DFT results

With HSE06@PBE, we obtain for Mo4SSe7 (P3m1) (-2.4% biaxial strain in the (0001) plane) a computed smallest direct gap of 1.907 eV.